compound & symmetry & case & theory & remark & result \\
\hline
magnesium- and silicon-codoped wurtzite AlN, with 16.7% and 16.7% of cation sites occupied, respectively & - & (0001)-oriented film at +2% biaxial strain, single Al$_{32}$Mg$_8$Si$_8$N$_{48}$ special quasirandom structure, lowest unconstrained polarization-switching path found for 48 formula units & r2SCAN+rVV10 & - & volume per cation site (at the transition state) 21.67 Å³; c/a ratio (at the transition state) 1.558; calculated band gap (at the transition state) 3.23 eV \\
H interstitial in amorphous In-Ga-Zn-O (In:Ga:Zn = 5:1:6) & - & sample #6, 162 atoms & DD-PBE0 + transition-state theory with r2SCAN prefactors & a learned potential made the glass; the activation energy is too high, to judge by measurements & activation energy of the defect's diffusivity (charge +1, 100 to 400 °C) 0.85 eV; log10 of the diffusivity's Arrhenius prefactor in cm²/s (charge +1, 100 to 400 °C) -2.3 \\
CaF2 & Fm-3m & Y on Ca's site, net spin 1 μB at charge 0 and 0 μB at charge -1, in a metastable form at charge 0 & r2SCAN + one-dimensional multiphonon theory with HSE06 coupling & one charge is never the lowest (negative U); such values missed their lab check badly, and real capture can be far faster & direct multiphonon capture cross-section at 300 K (electron capture at charge 0) 1.1e-14 cm² \\
RhSi & Pnma & freestanding (010) thin film (t = 0.46 nm), number of atomic layers: 3, T: 300 K, transport axis: [100] & RPBE on rescaled r2SCAN geometries & not checked against measurements; functionals differ widely on its moments & ballistic conductance per width (Fermi level shifted by -0.2 eV) 2.01 G₀/nm; ballistic conductance per width (Fermi level shifted by -0.1 eV) 2.26 G₀/nm; ballistic conductance per width (Fermi level shifted by +0.1 eV) 3.12 G₀/nm; ballistic conductance per width (Fermi level shifted by +0.2 eV) 3.36 G₀/nm \\
second transition state in the aqueous cleavage of the Ge-O bond of GeH(SiH3)2-OH (a cluster model of SiGe) by OH⁻ & - & 3 further explicit waters, etchant at 1 mol/L, associative path; at this point: Ge-O breaks and H transfer & ωB97M-V/SMD//B3LYP-D4 & - & Ge-O Wiberg bond order (bond to the leaving group) 0.18; intrinsic atomic orbital charge on the central Ge 0.48 e; intrinsic atomic orbital charge on the leaving O -0.88 e \\
Re_5 cluster adsorbed on Co(0001) & - & unreacted with the surface & RPBE & the same calculation in r2SCAN+rVV10 missed its lab check & energy of the heaped or upright form less the flat-lying form 0.01 eV \\
aqueous cleavage of the Si-H bond of SiH(CH3)2-H (a cluster model of hydrogen-rich SiC or SiCO) by water & - & neat H₂O, direct path not via an adduct, 3 added explicit H₂O & ωB97M-V/SMD//B3LYP-D4 & this method missed its lab check & Gibbs energy barrier at 25 °C (largest rise from the reactants or any minimum reached first) 149.4 kJ/mol; log10 of the Eyring rate per bond in s⁻¹ (25 °C, in pure water) -13.4 \\
non-crystalline In-Ga oxide of metal composition In:Ga = 1:1 & - & In atom (bonded to 5 O; 3.78 Å from the defect) at an O vacancy (charge +2; the missing O was bonded to 2 In and 2 Ga; nearest metals Ga at 2.0 Å, Ga at 2.1 Å, In at 2.4 Å, In at 2.5 Å and Ga at 3.2 Å) & r²SCAN & such values missed their lab check, which had only other elements; a learned potential made the glass & quadrupole coupling C_Q of ¹¹⁵In -211 MHz; field-gradient asymmetry η 0.63 \\
a-In–Ga–Zn–O with cation ratio In:Ga:Zn = 3:1:2 & - & O atom (bonded to 3 In and 1 Zn; 2.95 Å from the defect) at an O vacancy (charge +2; the missing O was bonded to 4 In; nearest metals In at 2.3 Å, In at 2.4 Å, In at 2.5 Å, In at 2.6 Å and Ga at 3.5 Å) & HSE06 on r2SCAN geometries & such values missed their lab check; a learned potential made the glass & quadrupole coupling C_Q of ¹⁷O 2.87 MHz \\
amorphous Al$_2$O$_3$ film on a β-Ga$_2$O$_3$(-201) substrate & - & Al atom (bonded to 2 F at 1.78 to 1.92 Å and 3 O at 1.78 to 1.83 Å; bonded to the added F; 0.6 Å into the amorphous Al2O3 from the interface) at an O vacancy with added 2 F (charge 0; 0.9 Å into the amorphous Al2O3 from the interface) in a stack & PBEsol ΔSCF on HSE06 geometries & atoms' shifts narrowly missed their lab check; one small model of the interface; the glass has partly ordered; the frozen core made Al's shifts 12% off in test molecules & core-level Al 2p binding-energy shift (relative to the same atom without the defect) 0.43 eV; initial-state part of the Al 2p shift (relative to the same atom without the defect) 0.33 eV; final-state (screening) part of the Al 2p shift (relative to the same atom without the defect) 0.10 eV \\
H/Cu(111) at a coverage of 9.1 atoms/nm² & - & recoil ejection of H from the surface, T = 0 K, cell area A = 0.66 nm², outward recoil ⊥ surface, outermost H bound to 3 substrate Cu atoms & r2SCAN+rVV10 on r2SCAN geometries & the same calculation in r2SCAN missed its lab check on differences between elements' cohesive energies & frozen-atom removal energy (to take neutral H far away with every atom frozen) 2.68 eV \\
gas-phase dissociative electron attachment e⁻ + Sb(tBu)Cl2 → Sb(tBu)Cl⁻ + Cl & - & - & CCSD(T)//ωB97X-D3(BJ) & not checked against measurements & thermochemical threshold energy at 0 K 1.93 eV \\
gas-phase reaction Rh(Me-amd)(CO)$_2$ + HBr → RhH(Me-amd)Br(CO)$_2$ & - & Me-amd: N,N'-dimethylacetamidinate & transition-state theory with Eckart tunneling on ωB97M-V//ωB97X-D3(BJ) & this method missed its lab check on rates; may be far slower at low pressure & log10 of the rate constant in cm³ molecule⁻¹ s⁻¹ (100 °C, high-pressure limit) -19.6; log10 of the rate constant in cm³ molecule⁻¹ s⁻¹ (200 °C, high-pressure limit) -18.3; log10 of the rate constant in cm³ molecule⁻¹ s⁻¹ (300 °C, high-pressure limit) -17.5; log10 of the rate constant in cm³ molecule⁻¹ s⁻¹ (400 °C, high-pressure limit) -16.9 \\
trivalent silicon defect (neighbors: 2 Ge + 1 Si) near the interface of Si-lattice-matched strained Si$_{0.75}$Ge$_{0.25}$(001) with a HfO$_2$-on-SiO$_2$ dielectric & - & 0.6 Å into the Si0.75Ge0.25 from interface 4, the lower (001) face of Si0.75Ge0.25 against SiO2, total charge 0, reaction: Si-F → bare Si + F in a nearby bond & HISS & one path at one site in one model; more than one step, with one saddle converged; not checked against measurements & forward barrier 2.72 eV; reverse barrier 0.71 eV \\
a-In–Ga–Zn–O with cation ratio In:Ga:Zn = 2:3:1 & - & In atom (bonded to 5 O; 2.70 Å from the defect) at interstitial H (charge +1; as a hydroxyl; nearest metals Zn at 2.5 Å, Ga at 2.6 Å, In at 2.6 Å, In at 2.7 Å and In at 2.7 Å) & HSE06 on r2SCAN geometries & such values missed their lab check, which had only other elements; a learned potential made the glass & quadrupole coupling C_Q of ¹¹⁵In 120 MHz \\
polar orthorhombic (Pca21) Hf0.75Zr0.25O2 with Gd on 12.5% of the cation sites and compensating vacancies on 3.12% of the O sites & - & stress-free, one quasi-random Hf21Zr7Gd4O62 cell & HSE & not checked against measurements & Hill bulk modulus 199 GPa; Hill shear modulus 91 GPa \\
N on O's site near the interface of amorphous SiO2 on amorphous InGaZnO4 & - & 0.8 Å into the amorphous InGaZnO4 from interface 1, at a site bonded to 1 Ga + 1 In + 1 Si & HSE & one site in one model; includes a wider rearrangement of the stack; not converged with the cell's size; this method missed its lab check & effective correlation energy U (charge +2) -0.50 eV; effective correlation energy U (charge +1) -0.27 eV \\
germanium and tin co-doped ZrO$_2$, antipolar orthorhombic phase (Pbca), at 3.12% and 3.12% of cation sites, respectively & - & zero stress, one Zr$_{30}$GeSnO$_{64}$ special quasirandom structure (SQS) & r²SCAN & not checked against measurements & energy relative to the polar Pca21 phase 9.1 meV per formula unit \\
otherwise H-terminated AlN(0001) & - & reaction AlCH3(g) + NH2* → NH(AlH(CH3))* (insertion in a surface bond) at a surface Al atom, three-quarters of the surface atoms H-terminated, an adjacent Al among them, A = 1.00 nm² per cell & transition-state theory on rev-vdW-DF2//r2SCAN+rVV10 & not checked against measurements; a lower path may exist; the path was followed in a higher electronic state; the surface has already gained unpaired spins; the surface rearranged as it relaxed & log10 of the rate constant of crossing the barrier in s⁻¹ (from the adsorbed state, 1100 °C) 11.4; log10 of the rate constant of crossing the barrier in s⁻¹ (from the adsorbed state, 1350 °C) 11.7; log10 of the rate constant of crossing the barrier in s⁻¹ (from the adsorbed state, 1600 °C) 11.9 \\
(110) surface of silicon with every outermost atom terminated by a single hydrogen atom & - & etch step (*Si)Si(OH)3 + H2O2(g) → *Si(OH) + Si(OH)4(g) (H2O2 breaking the last Si-Si back bond; once the site has reacted with 2 H2O), supercell cross-section 1.25 nm² & r2SCAN+rVV10 & its k-points omit Γ, so the gap may be too wide; may include the relief of strain in an etched pit & highest occupied level of the slab (after the step, with any gaseous product gone, relative to vacuum) -5.27 eV; lowest unoccupied level of the slab (after the step, with any gaseous product gone, relative to vacuum) -3.18 eV \\
initially bare tetragonal SrTiO3(001), SrO-ended, after replacing 5.0 O per nm² by S & - & 1.21 nm^2 surface supercell & r2SCAN+rVV10 & - & mean Bader charge before the modification (surface Ti bonded to 1 S of the added atoms) 2.32 e; mean Bader charge after the modification (surface Ti bonded to 1 S of the added atoms) 2.26 e; mean length of the intact back bonds to O before the modification (surface Ti bonded to 1 S of the added atoms) 1.957 Å; mean length of the intact back bonds to O after the modification (surface Ti bonded to 1 S of the added atoms) 1.938 Å \\
H interstitial in amorphous In-Al-Zn-O (In:Al:Zn = 3:1:2) & - & sample #5, 154 atoms & DD-PBE0 & a learned potential made the glass; not checked against measurements & transition level below conduction band (+1/-1, between each charge's most stable site, counting only the hydride at -1) -0.54 eV; transition level below conduction band (+1/-1, between each charge's most stable site) -0.23 eV \\
the reaction SiH2Cl2* → SiH2Cl* + Cl* on Si-terminated IrSi(011) (axes b < a < c) precovered with 8.9 Cl per nm² & - & 1.57 nm² cell & r2SCAN+rVV10//rev-vdW-DF2 & not checked against measurements; the layer rearranges into a higher form than its reference, and a lower one may exist & reaction energy (each species adsorbed separately) 0.00 eV \\
bare Pd(100) & - & recoil ejection of Pd from the surface, kick along the outward normal to the Pd atom, which has 8 Pd-Pd bonds to the surface and is outermost, 1.21 nm² cell at 0 K, one trajectory after a recoil of 5.426 eV & r2SCAN molecular dynamics & - & rise of the Pd (at 16.84 fs) 0.52 Å; rise of the Pd (at 35.42 fs) 1.06 Å; rise of the Pd (at 52.36 fs) 1.50 Å; rise of the Pd (at 75.34 fs) 2.03 Å; rise of the Pd (at 102.78 fs) 2.57 Å; rise of the Pd (at 130.54 fs) 3.01 Å \\
ordered Mg$_{0.25}$Zn$_{0.75}$Se & P-43m & Ti-for-Mg substitution, ordered alloy & r²SCAN & - & Bader charge of the Ti atom (defect charge +2) 1.74 e; Bader charge of the Ti atom (defect charge +1) 1.61 e; Bader charge of the Ti atom (defect charge 0) 1.35 e \\
a-Al$_2$O$_3$ functionalized with OH at 7.2 groups/nm² & - & C atom (in a molecule with no bond to the surface; bonded to 3 H and Pt; one of 3 alike) of intact adsorbed Pt(MeCp)Me3, adsorbate coverage of 0.90 per nm² & r2SCAN+rVV10 & one small patch, and a learned potential made the glass; the surface is metastable, as it has a lower form & bond length C-H 1.09 Å; bond length C-Pt 2.06 Å; height above the adsorbate-free surface's top heavy atom 3.2 Å \\
Re & P6$_3$/mmc & isolated [0001] wire in vacuum, 1 nm in diameter,, 24 atoms per unit cell, T = 300 K, transport along the wire axis & r²SCAN & not checked against measurements & ballistic conductance (Fermi level shifted by -0.2 eV) 11.4 G₀; ballistic conductance (Fermi level shifted by -0.1 eV) 11.5 G₀; ballistic conductance (Fermi level shifted by +0.1 eV) 13.0 G₀; ballistic conductance (Fermi level shifted by +0.2 eV) 9.47 G₀ \\
gaseous GeH(OMe) & - & name: hydrido(methoxo)germanium & binary-encounter-Bethe (BEB) theory on G0W0 levels//ωB97X-D3(BJ) & not checked against measurements & total electron-impact ionization cross section at 70 eV 8.96 Å²; total electron-impact ionization cross section at 100 eV 8.60 Å²; total electron-impact ionization cross section at 200 eV 6.72 Å²; total electron-impact ionization cross section at 500 eV 3.90 Å²; total electron-impact ionization cross section at 1000 eV 2.35 Å² \\
excess Ge atom in non-crystalline La$_2$O$_3$ & - & charge q = +4, E$_F$ − E$_{VBM}$ = E$_g$/2, mean of the per-cell minimum-energy sites & DD-PBE0 on r2SCAN geometries & not checked against measurements; a learned potential made the glass; the glass settled further in some cells; this method may prefer other sites & solution energy (against a free Ge atom) -4.80 eV \\
cleavage of Si$_3$H$_8$* into SiH$_3$SiHSiH$_3$* and H* on the (111) face of Ni/Si-terminated NiSi predosed with 0.6 iPr-dad per square nanometre & - & 1.54 nm² cell, iPr-dad: 1,4-diisopropyl-1,4-diazabutadiene & harmonic transition-state theory on r2SCAN+rVV10//rev-vdW-DF2 & the same calculation in rev-vdW-DF2 missed its lab check on clean surfaces' barriers; an adsorbed state may be short-lived; getting through the layer probably has a higher barrier; no saddle, as the path falls straight to the products & log10 of the forward rate constant in s⁻¹ (200 °C) 13.0; log10 of the forward rate constant in s⁻¹ (300 °C) 13.1; log10 of the forward rate constant in s⁻¹ (400 °C) 13.1 \\
calcium- and niobium-codoped wurtzite GaN, with 8.33% and 4.17% of cation sites occupied, respectively & - & zero stress, one Ga$_{42}$Ca$_4$Nb$_2$N$_{48}$ special quasirandom structure (SQS), single-domain & DFT-LDA & not checked against measurements & piezoelectric constant e33 1.05 C/m²; piezoelectric constant e31 -0.47 C/m²; piezoelectric constant e15 -0.32 C/m²; piezoelectric constant e31,f of a clamped film -0.85 C/m² \\
reaction H2* + Cl* → HCl* + H* on Si-terminated tetragonal MoSi2(112) precovered with 8.1 Cl per nm² & - & cell cross-section 1.24 nm^2 & optB88-vdW//rev-vdW-DF2 & the same calculation in rev-vdW-DF2 missed its lab check on clean surfaces' barriers; the layer has a lower arrangement that the search missed; the surface itself rearranges; the layer rearranges into a lower form than its reference; may include a further rebuilding of the surface & energy of the transition state less that on the clean surface, both relative to the gas 1.35 eV \\